Calculated properties

Ge6 Ni4 Sc5 (space group Immm, no. 71), (012) surface plane, spin polarization neglected | r²SCAN+rVV10 | vacuum work function 4.0 eV
ordered Ag₂Cd₀.₇₅Zn₀.₂₅SiTe₂Se₂ (space group C2, no. 5) | r²SCAN+rVV10 | bulk modulus K 47 GPa
Cd1 O4 Sr3 (space group Cmmm, no. 65) | r²SCAN+rVV10 | bulk modulus K 106 GPa
Hg9 Ru9 Sc17 (space group Cm, no. 8) | MS2 | cell volume per atom 19 A^3/atom
Cd1 Cu2 Ge1 S3 Te1 (space group Cm, no. 8), sodium-on-cadmium substitution | a hydrogen-like model (on r²SCAN's band mass) (remark: a hydrogen-like estimate) | acceptor ionisation energy (EA − EV) 0.05 eV | deepest defect level measured from the nearest band edge 0.05 eV
Al2 Se4 Te1 (space group I4/m, no. 87) | evGW0 | computed bandgap 2.7 eV
magnesium sulphide (space group F4̄3m, no. 216), copper-on-magnesium substitution | the study of a defect (r²SCAN, against HSE06's band edges) | defect formation energy (DFE) with EF at the center of the band gap, under defect-favoring growth conditions 0.77 eV
CuIn31Sn16Se16 (space group P2), (110) surface | r²SCAN+rVV10 | E_surf 0.5 J/m^2
Ag4 La3 Sn4 (space group Immm, no. 71) | r²SCAN, harmonic | softest optical mode frequency at the Γ point (r2SCAN, negative for an unstable mode) 20 cm-1 | r2SCAN wavenumber of the highest optical mode at Γ excluding the non-analytical term 171 cm-1 | softest cell-doubling zone-boundary phonon in r2SCAN (imaginary frequencies given as negative) 27 cm-1 | largest-magnitude imaginary frequency in the r2SCAN phonon spectrum (shown as negative, 0 if none) 0 cm-1 | max. phonon freq. (r2SCAN) 173 cm-1 | centre of gravity of the r²SCAN vibrational density of states 101 cm-1
Ga2 Hf2 Tc1 (space group P4/mbm, no. 127), (100) surface plane | r2SCAN | E_surf 2.2 J/m^2
CuGeSbSe (space group R3m) | r2SCAN | modulus of rigidity (G) 30 GPa | E 76 GPa
Ba1 Pt2 S3 (space group P4₁2₁2, no. 92) | r2SCAN | effective mass of electrons 0.98 m0